Simulation summary

Q: What does one-shot HSE06 on r2SCAN+rVV10 orbitals and geometries give for a substrate-free HfO$_{2}$ film 5 cation layers thick, cut parallel to the (101) plane of the tetragonal P42/nmc crystal (indexed on a 3.6 × 3.6 × 5.2 Å cell, with 4 × (O added as a peroxide) on each face per 45 Å² cell) (remark: not checked against measurements; it may have no barrier to the lower form; only metastable; the k-mesh can miss a band edge)?
A: The ionisation energy (mean of both faces) is 8.62 eV and the electron affinity (mean of both faces) is 3.53 eV.

Q: What does r2SCAN+rVV10 give for a slab model of the monoclinic ZrO$_{2}$ ($\bar{1}$11) surface (P21/c, free-standing, 6 cation layers) (bare, doped with 1 Ca for Zr and 1 O vacancy per 44 Å² cell, dopants in the outermost cation layer) (remark: not checked against measurements; the k-mesh can miss a band edge)?
A: The ionisation energy (face near the dopants) is 6.01 eV, the ionisation energy (far face) is 6.85 eV, the electron affinity (face near the dopants) is 2.12 eV, the electron affinity (far face) is 2.95 eV and the calculated band gap (counting any surface states) is 3.9 eV.

Task: estimate the r2SCAN+rVV10 result for the 5-cation-layer CeO$_{2}$(111) slab (fluorite, Fm-3m) in vacuum (at -2% biaxial strain, bare) (remark: the same calculation in HSE06 missed its lab check; the k-mesh can miss a band edge).
Answer: ionisation energy (from the bulk band edge, mean of both faces) 6.86 eV

Q: What does one-shot HSE06 on r2SCAN+rVV10 orbitals and geometries give for a substrate-free Hf$_{0.5}$Zr$_{0.5}$O$_{2}$ film 8 cation layers thick, cut parallel to the (100) plane of the tetragonal P42/nmc crystal (indexed on a 3.6 × 3.6 × 5.2 Å cell, Hf and Zr in alternate planes, with 1 NH3 taken up on each face per 37 Å² cell) (remark: not checked against measurements; it may have no barrier to the lower form; sensitive to the arrangement of H; only metastable; the k-mesh can miss a band edge)?
A: The ionisation energy (mean of both faces) is 6.38 eV, the electron affinity (mean of both faces) is 1.21 eV and the calculated band gap (counting any surface states) is 5.2 eV.

Task: estimate the r2SCAN+rVV10 result for a slab model of the monoclinic ZrO$_{2}$ ($\bar{1}$11) surface (P21/c, free-standing, 6 cation layers) (bare, doped with 2 Lu for Zr and 1 O vacancy per 44 Å² cell, dopants in the outermost cation layer) (remark: not checked against measurements; the k-mesh can miss a band edge; 4f levels left out).
Answer: ionisation energy (face near the dopants) 6.07 eV, ionisation energy (far face) 6.85 eV, electron affinity (face near the dopants) 2.16 eV, electron affinity (far face) 2.94 eV and calculated band gap (counting any surface states) 3.9 eV

Q: What does r2SCAN+rVV10 give for a slab model of the monoclinic ZrO$_{2}$ (001) surface (P21/c, free-standing, 6 cation layers) (2×1 cell, bare, doped with 1 Si for Zr per 54 Å² cell, dopants in the outermost cation layer) (remark: not checked against measurements; the k-mesh can miss a band edge)?
A: The ionisation energy (face near the dopants) is 7.87 eV, the ionisation energy (far face) is 8.11 eV, the electron affinity (face near the dopants) is 3.61 eV, the electron affinity (far face) is 3.85 eV and the calculated band gap (counting any surface states) is 4.3 eV.

Q: What does r2SCAN+rVV10 give for a free-standing slab model of the anatase (I41/amd) TiO$_{2}$ (101) surface containing 4 cation layers (2×1 cell, with 1 × (O replaced by 2 Cl) on each face per 39 Å² cell) (remark: not checked against measurements; the k-mesh can miss a band edge)?
A: The ionisation energy (mean of both faces) is 8.46 eV, the electron affinity (mean of both faces) is 5.97 eV and the calculated band gap (counting any surface states) is 2.5 eV.

Task: estimate the r2SCAN+rVV10 result for a Pbcn GeO$_{2}$ (110) slab model (α-PbO$_{2}$ prototype, 2 cation layers, no substrate) (indexed on a 4.3 × 5.3 × 4.8 Å cell, bare) (remark: the same calculation in HSE06 missed its lab check; the k-mesh can miss a band edge).
Answer: ionisation energy (from the bulk band edge, mean of both faces) 8.32 eV

Task: estimate the r2SCAN+rVV10 result for a freestanding (110)-oriented rutile SnO$_{2}$ (P42/mnm) film 6 cation layers thick (2×1 cell, bare, doped with 1 Ge for Sn per 43 Å² cell, dopants in the outermost cation layer) (remark: not checked against measurements; the k-mesh can miss a band edge).
Answer: ionisation energy (face near the dopants) 7.76 eV, ionisation energy (far face) 7.54 eV, electron affinity (face near the dopants) 6.75 eV, electron affinity (far face) 6.53 eV and calculated band gap (counting any surface states) 1.0 eV

Q: What does one-shot HSE06 on r2SCAN+rVV10 orbitals and geometries give for a substrate-free HfO$_{2}$ film 6 cation layers thick, cut parallel to the (101) plane of the tetragonal P42/nmc crystal (indexed on a 3.6 × 3.6 × 5.2 Å cell, with 2 H2O taken up on each face, doped with 1 Ti for Hf per 45 Å² cell, dopants in the outermost cation layer at the face with the lower vacuum level before doping) (remark: not checked against measurements; includes the doped film's leaving its phase; sensitive to the arrangement of H; the k-mesh can miss a band edge)?
A: The ionisation energy (face with the higher vacuum level before doping) is 7.72 eV, the ionisation energy (face with the lower vacuum level before doping) is 5.98 eV, the electron affinity (face with the higher vacuum level before doping) is 3.97 eV, the electron affinity (face with the lower vacuum level before doping) is 2.23 eV and the calculated band gap (counting any surface states) is 3.8 eV.

Task: estimate the r2SCAN+rVV10 result for a free-standing (001) film of 6 cation layers cut from monoclinic (P21/c) ZrO2 (2×1 cell, bare, doped with 2 Nd for Zr and 1 O vacancy per 54 Å² cell, dopants in the second cation layer) (remark: not checked against measurements; includes a lasting rearrangement of the host; the k-mesh can miss a band edge; 4f levels left out).
Answer: ionisation energy (face near the dopants) 7.61 eV, ionisation energy (far face) 8.12 eV, electron affinity (face near the dopants) 3.42 eV, electron affinity (far face) 3.94 eV and calculated band gap (counting any surface states) 4.2 eV

Task: estimate the r2SCAN+rVV10 result for a substrate-free ZrO$_{2}$ film 6 cation layers thick, cut parallel to the (101) plane of the tetragonal P42/nmc crystal (indexed on a 3.6 × 3.6 × 5.2 Å cell, bare, doped with 1 Ta for Zr and 1 N for O per 45 Å² cell, dopants in the outermost cation layer) (remark: not checked against measurements; the k-mesh can miss a band edge).
Answer: ionisation energy (face near the dopants) 6.82 eV, ionisation energy (far face) 6.92 eV, electron affinity (face near the dopants) 2.82 eV, electron affinity (far face) 2.91 eV and calculated band gap (counting any surface states) 4.0 eV